{"compound": "In₂Au₆Si", "space_group": "R3̄m", "method": "DFT (r2SCAN)", "5d-projected electron count per Au site in the occupied bands": 9.7, "Au 5d-band center vs. EF (occupied states) [eV]": -4.83, "5s-projected electron count per In site in the occupied bands": 1.5, "In 5s-band center vs. EF (occupied states) [eV]": -5.22, "5p-projected electron count per In site in the occupied bands": 2.1, "In 5p-band center vs. EF (occupied states) [eV]": -3.96}
{"compound": "U₃PbRb₂O₁₂", "space_group": "R3̄m", "method": "DFT (r2SCAN)", "4p-projected electron count per Rb site in the occupied bands": 6.0, "centre of gravity of the occupied Rb 4p states with respect to the top of the valence band [eV]": -9.70, "6s-projected electron count per Pb site in the occupied bands": 1.0, "centre of gravity of the occupied Pb 6s states with respect to the top of the valence band [eV]": -6.97, "6p-projected electron count per Pb site in the occupied bands": 0.8, "centre of gravity of the occupied Pb 6p states with respect to the top of the valence band [eV]": -3.55}